| Crystal | Space group | System | Method | Remark | Result | experiment |
|---|---|---|---|---|---|---|
| Mg2Cu3S4Te | R3m | [0001] axis strained uniaxially by +3% | DFT-PBEsol | without LO-TO splitting | maximum zone-center phonon frequency (no LO-TO splitting) 394 cm^-1 | - |
| BaCd4La | F-43m | - | LAK | - | calculated band gap 0.00 eV | - |
| CaPdGa2Ge | I4mm | - | DFT-PBEsol | - | lowest zone-center optical phonon frequency (negative if imaginary) 94.24 cm^-1 | - |
| cesium nitrate | R3m | - | SevenNet-0 (machine-learned potential) | - | B0 16 GPa | CsNO3 (P31): bulk modulus 19.2 GPa |
| TiCo5 | Cmmm | at the lattice parameters of TiIr5 | DFT (r2SCAN) | doubtful | lowest zone-center optical phonon frequency (negative if imaginary) 93.24 cm^-1 | - |
| RbCdIrBrCl5 | P1 | - | HISS | - | transverse wave speed cT in a polycrystalline solid 1.370 km/s; Debye temperature from elastic constants 146.1 K | - |
| Y2CoPtB | P4/mmm | +1.5% biaxial strain in the (110) plane | PBEsol+DMFT | - | largest long-lived d-shell local moment in the paramagnetic state 0.421 μ_B; largest equal-time local magnetic moment of any d shell 1.482 μ_B; quasiparticle mass renormalization 1.404 | - |
| HfCoGe2 | P4/nmm | - | DFT (r2SCAN) | - | calculated band gap 0.00 eV | - |